Simulation summary

Task: estimate the optB88-vdW result for a sheet of FeOCl [Pmmn] (1 layer) (remark: not the ground state).
Answer: magnetization M 1.41 μB/atom